Computed values

molybdenum monophosphide (MoP) [P-6m2], point defect Os_Mo by optB86b-vdW on r2SCAN geometries (remark: not checked against measurements) → solution energy (against bulk Os and bulk Mo) 1.55 eV
NbAl3 [I4/mmm], Ca on Al's site, the lowest of the inequivalent sites, rich limits set by the pure elements or spontaneous vacancies, ignoring other compounds by RPBE on r2SCAN geometries (remark: not checked against measurements) → solution energy (Nb-rich, Ca from bulk Ca) 1.93 eV, solution energy (Al-rich, Ca from bulk Ca) 2.49 eV
Ru2Al3 [I4/mmm], Mo on Ru's site, rich limits set by the pure elements or spontaneous vacancies, ignoring other compounds by RPBE on r2SCAN geometries (remark: not checked against measurements) → solution energy (Ru-rich, Mo from bulk Mo) 1.89 eV, solution energy (Al-rich, Mo from bulk Mo) 0.21 eV
dinickel silicide (Ni2Si) [Pnma], point defect Rh_Ni, the lowest of the inequivalent sites, rich limits set by the pure elements or spontaneous vacancies, ignoring other compounds by optB86b-vdW on r2SCAN geometries (remark: not checked against measurements) → solution energy (Ni-rich, Rh from bulk Rh) -0.32 eV, solution energy (Si-rich, Rh from bulk Rh) -1.13 eV
Ta4N5 [I4/m], point defect Bi_N, the lowest of the inequivalent sites, rich limits set by the pure elements or spontaneous vacancies, ignoring other compounds by optB86b-vdW on r2SCAN geometries (remark: not checked against measurements) → solution energy (Ta-rich, Bi from bulk Bi) 6.46 eV, solution energy (N-rich, Bi from bulk Bi) 8.51 eV
AlMo3 [Pm-3n], point defect Zn_Al, rich limits set by the pure elements or spontaneous vacancies, ignoring other compounds by PBEsol on r2SCAN geometries (remark: not checked against measurements) → solution energy (Mo-rich, Zn from bulk Zn) -0.07 eV, solution energy (Al-rich, Zn from bulk Zn) 0.89 eV
titanium trialuminide (TiAl3) [I4/mmm], point defect Cd_Al, the lowest of the inequivalent sites by optB86b-vdW on r2SCAN geometries (remark: not checked against measurements) → solution energy (against bulk Cd and bulk Al) 1.07 eV
excess Ti atom in non-crystalline Al3O3N, charge +4, Fermi level at mid-gap, mean over cells' lowest sites by HSE06 on r2SCAN geometries (remark: not checked against measurements; a learned potential made the glass) → solution energy (against a free Ti atom) -4.95 eV